First-principles data

| Compound | Symmetry | Case | Theory | Ionization potential (IP) [eV] |
|---|---|---|---|---|
| KIrS2 | R-3m | (11-20) surface, 9.3 Å film | HSEsol | 4.1 |
| monoclinic CdSiPAs(010) surface | Cc | 12.2 Å slab | HSE06 | 5.7 |
| orthorhombic RhAsS(010) surface | Pca2$_1$ | 11.5 Å slab | HSE06 | 5.3 |
| TiGeO4 | C2/m | (110) surface, 10.5 Å film | r2SCAN | 7.8 |
| cubic LaAgInGa(110) surface | F$\bar{4}$3m | 5.0 Å slab | HSE12+SOC | 3.5 |
| diiron trioxide | - | thin (100)-oriented layer, thickness of about 10 Å, with substitution of the outermost Fe by Co | HSE06 | 6.2 |
| rhombohedral InAl$_3$P$_2$Sb$_2$(11$\bar{2}$0) surface | R3m | 8.4 Å slab | PBEsol | 5.1 |
| orthorhombic In$_2$PAs(010) surface | Pmc2$_1$ | 21.9 Å slab | PBEsol | 4.9 |
| tetragonal Sn$_4$GeTe$_5$(100) surface | I4 | 4.9 Å slab | r2SCAN | 4.5 |
| orthorhombic LiGdO$_2$(100) surface | Pnma | 11.3 Å slab | PBEsol | 5.5 |
| CaH2PbO2Br2 | Cm | (010) surface, 9.7 Å film | HSEsol | 6.4 |
| tetragonal Ag$_2$InBS$_4$(100) surface | I$\bar{4}$ | 11.1 Å slab | r2SCAN | 5.2 |
| hexagonal SnAt$_2$ | P6$_3$mc | two-dimensional (2D) nanosheet, 2-layer slab | rVV10 | 5.5 |
| orthorhombic beryllium silicon nitride(010) surface | Pna2$_1$ | 14.4 Å slab | HSE06 | 7.2 |
| rhombohedral Cd$_3$HgZnS$_5$(11$\bar{2}$0) surface | R3m | 4.1 Å slab | r2SCAN | 6.1 |
| ScAlN$_2$ | - | thin (001)-oriented layer, roughly 8 Å in thickness, corresponding to a {100} face of the cubic parent | r2SCAN | 3.1 |